First-principles data

formula & system & theory & remark & result \\
\hline
fluorinated m-HfO$_{2}$(-111), F areal density 18.3 × 10¹⁴ cm⁻² & ligand transfer F* + AlCl(CH3)2 → Cl* + AlF(CH3)2, which hands Cl to a top Hf atom (originally bonded to 5 F and 3 O; already with 1 Cl in place of as many F), cell area 1.31 nm² & r2SCAN+rVV10 & the starting surface has a lower form; the surface is metastable, as it has a lower form & Cl-Hf separation at the saddle point (bond formed in the reaction) 3.30 Å; Al-F separation at the saddle point (bond formed in the reaction) 1.98 Å; Al-Cl separation at the saddle point (bond broken in the reaction) 2.94 Å; lower bound on the imaginary frequency of the transition state 66 1/cm \\
HfF$_{4}$ (100) surface & ligand transfer F* + AlCl(CH3)2 → Cl* + AlF(CH3)2, which hands Cl to a top Hf atom (originally bonded to 6 F), cell area 1.52 nm² & r2SCAN+rVV10 & - & Cl-Hf separation at the saddle point (bond formed in the reaction) 2.42 Å; Al-F separation at the saddle point (bond formed in the reaction) 1.81 Å; Al-Cl separation at the saddle point (bond broken in the reaction) 2.73 Å; F-Hf separation at the saddle point (bond broken in the reaction) 2.12 Å; lower bound on the imaginary frequency of the transition state 114 1/cm \\